Calculated properties

When Ir thermal ALD on Ir(111) with IrF6 as the precursor and CH3OH as the co-reactant (doses: 10 Pa for 2 s then 100 Pa for 10 s, with 5 s purges) is calculated with a mean-field microkinetic model on r2SCAN+rVV10//rev-vdW-DF2 (worse than guessing on published processes) (remark: this model missed its lab check; no growth of Ir, with solid C favoured; that may be false, as this functional puts deposition too far uphill; not yet steady), the net Ir GPC at 300 °C is 0.00 atoms/nm².